Simulation summary

| crystal | functional | dipole moment [D] |
|---|---|---|
| gaseous IrI(CO)4 | ωB97X-D3(BJ) | 3.29 |